CoNi3P8 [R-3], (02-21) surface, no spin by DFT-r2SCAN → workfunction 5.11 eV
Sc₃SbTe₂(0 1 0) surface [Immm] by r2SCAN+rVV10 → workfunction 3.46 eV
CsLaCuTe3 [Cmcm], (010) surface by r2SCAN+rVV10 → workfunction 3.16 eV
Pt₃Ni₃Co₂Fe(2 0 1̄) surface [C2] by DFT-r2SCAN → workfunction 5.02 eV
TcMo₂Si(1 1 0) surface [P4₂/mmc] by DFT-r2SCAN → workfunction 4.52 eV
Pt₆TaHf₂(0 1 0) surface [Cmcm] by DFT-r2SCAN → workfunction 4.58 eV
hafnium silicon telluride(0 0 1) surface [P4/nmm] by DFT-r2SCAN → workfunction 4.78 eV
Hg₂Sc₂O(1 1 0) surface [Fd3̄m] by DFT-PBEsol → workfunction 3.14 eV
AlTc₃Mo₂W(0 0 1) surface [P4₂/mmc] by DFT-r2SCAN → workfunction 4.49 eV
Ni₄DyB(112̄2) surface [P6/mmm], no spin by DFT-r2SCAN → workfunction 4.05 eV
Mg2Al2B6O [R-3m], (10-17) surface by DFT-r2SCAN → workfunction 4.02 eV
Sb₄AsTe₄(0001) surface [P3̄m1] by r2SCAN+rVV10 → workfunction 4.31 eV
CuTa₃(2 1 0) surface [Pm3̄n] by DFT-r2SCAN → workfunction 4.31 eV
ScPdTe(3 1 0) surface [F4̄3m] by DFT-r2SCAN → workfunction 3.93 eV
FeMnN₂(1 0 0) surface [P4̄m2] by DFT-r2SCAN → workfunction 4.60 eV
In₂SrP₂(101̄0) surface [P6₃/mmc] by r2SCAN+rVV10 → workfunction 3.28 eV